DFT-r2SCAN gives the neutral C vacancy (V_C) in KBC4N4 in #88 (40-atom supercell) a total spin moment ms of the cell of 2 Bohr magnetons and a maximum local spin moment of 1.187 Bohr magnetons. DFT-r2SCAN predicts that Mo4Nb5(10-10) in #164 (7.8 Å slab) has an average nearest-neighbor distance of 2.644 angstrom, a film thickness t from the outermost nuclear positions of 6.388 angstrom and a shortest interatomic contact of 2.563 angstrom. PET-OMat-S (machine-learned potential) predicts that AuHfN in #59 (remark: doubtful) has a B0 of 126 GPa. DFT-HSE06 predicts that Al4Sc2As5Se in #5 has a cell volume per atom of 19.3 Å3/atom. DFT-r2SCAN predicts that Al6Zn2Ni(10-10) in #189 (6.0 Å slab) has a work function φ of 4.52 eV. DFT-PBEsol predicts that HfV3C4 in R-3m has a lowest optical phonon frequency at Γ (imaginary shown as negative) of 130.8 cm-1. TM predicts that Ga2Pt4Ca3 in #12 (remark: doubtful) has a density of states N(E) averaged over approximately EF ± 0.2 eV of 0.475 states/eV per atom. rVV10 gives Hf2SSe3 in Pmn21 an electron band mass of 0.50 m₀. r2SCAN+rVV10 predicts that Al3ZnMg3Ge2(10-10) in #189 (5.8 Å slab) has a work function φ of 4.28 eV. DFT-r2SCAN predicts that a Cr dopant on a W site (Cr_W) in a sheet of MoWTe4 (1 of 6 replaced) has an EA of 4.07 eV. DFT (LDA) predicts that Te3P4 in #12 has a calculated bandgap energy of 0.00 eV. MS1 predicts that the neutral Ba vacancy (V_Ba) in BaHAt in #129 (24-atom cell, μi = μi(pure element)) has a defect formation enthalpy ΔHf of 7.02 eV. HSE12 predicts that Zn2SnMgO4(010) in #8 (8.4 Å slab) (remark: doubtful: the cells may differ in a second way, such as a distortion that only some of them made, so their differences needn't come from the stated change) has a calculated minimum direct energy gap of 2.208 eV. r2SCAN+rVV10 gives a neutral Ag vacancy (site 1 of 5) in Ag5In3 in P3m1 (32-atom cell) a density of states N(E) averaged over approximately EF ± 0.4 eV of 0.315 states/eV per atom. DFT-HSE06 gives a Pt dopant on an Au site (Pt_Au) in Zn5AuSr2 in #11 (1 of 4 replaced) (remark: doubtful: it includes the strain energy of another functional's geometry) a substitution energy E_sub of -0.45 eV. DFT-HSE06 predicts that an O dopant on a F site (O_F) in K4H3F in #221 (1 of 4 replaced) has a total spin moment ms of the cell of 1 Bohr magnetons.